DFT results

At the r²SCAN+U+rVV10 level, cubic BaVO3 shows a calculated density of 6.48 g/cc, an energy relative to competing phases of 57 meV atom⁻¹ and a density of states at the Fermi level of 0.29 per eV per atom.

According to PBE, CsCaIBr2 (P4/mmm) has a calculated density of 3.67 g/cc, an energy relative to competing phases of 11 meV atom⁻¹ and a cohesive energy of 3.20 eV/atom.

At the HSEsol level, Cs2SbICl5 (P4/mmm) shows a magnetic moment of 0.0 μB per atom.

At the r²SCAN+rVV10 level, O1-nickel dioxide shows a K_0 of 86 GPa.